compound	space group	case	functional	remark	result	experiment
Ba2SiO4	#139	-	TM	-	calculated bandgap energy 2.77 eV	-
ZrBa6O8	#225	-	r²SCAN	-	density 5.538 g/cm³; average distance from each atom to its closest neighbor 2.445 Å; unit-cell edge length a 10.78 Å; mean bond length at the Ba site for 6-fold coordination 2.729 Å	-
W2AlC	P63/mmc	on the lattice of Ti2AlC	PBEsol	-	ab-plane electron-phonon resistivity at 300 K 30.35 μΩ-cm; phonon-limited resistivity along the c axis at 300 K 59.72 μΩ-cm; dimensionless electron–phonon coupling λ_el-ph 0.895; electron mean free path at 300 K 3.068 nm	-
ordered Sn0.5Ge0.5	#53	under uniaxial strain of +1% in the [010] direction	PBEsol	-	lowest ω_opt(Γ) (< 0 if imaginary) 33.27 cm-1	-
Cd2P2O7	#12	at the lattice parameters of Co2P2O7	LDA	-	calculated lowest direct band-gap energy E_dir 4.324 eV	-
PbRb2Se2O8	#166	at the lattice parameters of K2PbSe2O8	HSE06+BSE	-	binding energy E_b of the lowest-energy direct exciton 1.666 eV; spectral position of the lowest-energy bright exciton 4.106 eV; refractive index at 589 nm including excitonic effects 1.923	-
ZnAu2Sc2Mg3	#115	-	SevenNet-l3i5 (machine-learned potential)	without LO-TO splitting	top zone-centre optical mode 254 cm-1	-
AgPtW6	#200	-	optB88-vdW	-	calculated bandgap energy 0.00 eV	-
stannite SnZnCu2S4	-	-	HISS	-	calculated bandgap energy 1.65 eV	-
Nb2TaN3	#123	-	WC	-	average volume per atom 12.6 A^3/atom	-
Ga2GeSe	#122	-	PET-MAD-S 1.6 (machine-learned potential)	without LO-TO splitting	top zone-centre optical mode 300 cm-1	-
Ag3CoLa2Si4	#21	-	r²SCAN	not the ground state	density 6.776 g/cm³; average distance from each atom to its closest neighbor 2.608 Å; unit-cell edge length a 6.043 Å; cell length b 10.38 Å; lattice parameter c 6.040 Å; mean bond length at the Ag site for 4-fold coordination 2.595 Å	-
Mo2N	#166	at a pressure of 2 GPa	r²SCAN	-	density of states within about 0.2 eV of the Fermi energy 0.534 states/eV per atom; mean Fermi velocity ⟨v_F⟩ 4.092 10⁵ m/s	-
Au4Ag	I4/mmm	-	EAM (force field)	-	bulk modulus 149 GPa	-
SnCu4	#87	-1.6% (001) biaxial strain	PBEsol	-	density of states within about 0.2 eV of the Fermi energy 0.263 states/eV per atom; E_strain 3.081 meV/atom; average in-plane stress (tensile positive) -2.611 GPa	-
In2TiO5	Cmcm	-	PBEsol	-	polycrystalline transverse sound velocity 3.031 km s⁻¹; Debye temperature from elastic constants 428.5 K	-
Cd2Hg3Te5	R3m	-3% biaxial strain in the (0001) plane	HISS	-	calculated bandgap energy 0.76 eV	-
GaPd2Mg	#225	-	LDA	-	C44 78.13 GPa; Poisson's ratio from the Hill-averaged bulk and shear moduli 0.406	-
Si2Te	Cmcm	at 4 GPa	optB88-vdW	-	average volume per atom 24.1 A^3/atom	-
ErSF	#129	-	SOGGA	not the ground state; doubtful: it includes the strain energy of another functional's geometry	ΔE_f -2.84 eV per atom	-
Mg2Sc2Ni	I4/mmm	-1% biaxial strain in the (001) plane	PBEsol	-	average volume per atom 19.6 A^3/atom	-
Ga2Zn2GdSr	#164	-	HISS	-	density of states within about 0.2 eV of the Fermi energy 0.302 states/eV per atom; near-E_F spin polarization -3.29 %; largest single-site spin moment (m_max) 7.091 Bohr magnetons	-
CdLiRbSe2	#119	-	r²SCAN	-	one-third of the trace of the high-frequency dielectric tensor 4.605; orientationally averaged refractive index in the long-wavelength limit 2.146; refractive index difference n_e − n_o -0.150	-
Ta2O5	#59	-	DSH	-	calculated bandgap energy 4.73 eV	Ta2O5 (phase not stated): band gap = 4.0 eV